First-principles data

| Compound | Symmetry | System | Theory | Result |
|---|---|---|---|---|
| Pt2VS6 | P-3m1 | under an applied pressure of 8 GPa | rev-vdW-DF2 | cell length a 3.456 Å; c lattice constant 14.01 Å; volumetric mass density 7.258 g/cc; nearest-neighbor distance averaged over all atoms 2.368 Å; minimum first-shell coordination distance d_min of Pt 2.357 Å; longest Pt bond length in the first coordination shell 2.365 Å |
| CoV11 | Immm | uniaxial strain ∥ [001]: -1.2% | HSE06 hybrid DFT | calculated energy band gap 0.00 eV |
| Zr6AlCrO2 | Amm2 | - | r2SCAN+SOC | D(E) averaged from about 0.2 eV below to about 0.2 eV above EF 0.693 states/eV per atom |
| B2NP | - | free-standing 2D crystal | DFT (PBEsol) | minimum optical phonon frequency ω_min at the Γ point (imaginary modes negative) 201.2 1/cm |